At the GGA-PBEsol level, Al2GaBAs4 (space group Cm, No. 8) shows a calculated min. direct gap of 0.225 eV.
At the GGA-PBE level, TiSi3O8 (space group R-3m, No. 166) (ordered R-3m structure with 50% unlike-atom pairs) shows a volume per atom of 19.3 Å^3/atom.